First-principles data

Within rev-vdW-DF2, ReSnS2Se2 (P-3m1) is found to have a net spin moment of 0.15 μ_B/atom.

Al2Co2AuFeTi2 (P-4m2) (+1.5% biaxial strain in the (001) plane) was studied in DFT (PBEsol), where its net spin moment equals 0.00 μ_B/atom.

Within r2SCAN+rVV10, C4H12Br4FeAs (F-43m) (at 1 GPa) is found to have a net spin moment of 0.23 μ_B/atom.

Within rev-vdW-DF2, H2Mn2O3 (P-3m1) (remark: not the ground state) is found to have a net spin moment of 1.43 μ_B/atom.

TbKCs2Cl6 (P4/mmm) (P4/mmm order with 67% unlike pairs) was studied in DFT (PBEsol), where its net spin moment equals 0.60 μ_B/atom.

Within DFT (PBEsol), MnCo3Fe4 (I4/mmm) is found to have a net spin moment of 2.15 μ_B/atom.

Within DFT (PBEsol), Zr4Ti3Mn5V4 (I4mm) is found to have a net spin moment of 0.01 μ_B/atom.

SnGaFe4Os2 (Amm2) (-2.4% biaxial strain in the (010) plane) was studied in rVV10, where its net spin moment equals 1.10 μ_B/atom.

Within BEEF-vdW, MnBa2S4 (Fmmm) (remark: not the ground state) is found to have a net spin moment of 0.00 μ_B/atom.

CoLa (P63/mmc) was studied in DFT (PBEsol) (remark: doubtful), where its net spin moment equals 0.26 μ_B/atom.

Within DFT (PBEsol), UAs (P63/mmc) is found to have a net spin moment of 1.39 μ_B/atom.

VC (P-6m2) was studied in HSE06 hybrid DFT, where its net spin moment equals 0.45 μ_B/atom.